Simulation summary

When a Cr substitutional on Al in wurtzite AlN (space group No. 186) (charge 0, spin 3/2, about Cs symmetry, nucleus: Al with 4 N at 1.89 to 1.90 Å, 3.11 Å from the atom with the most spin, mean of 2 alike) is calculated with r²SCAN on HSE06 geometries (remark: the isotropic part lacks core polarization), the isotropic hyperfine parameter a for ²⁷Al is 6.86 MHz and the ²⁷Al dipolar hyperfine coupling b (A_∥ = a_iso + 2b) is 0.75 MHz.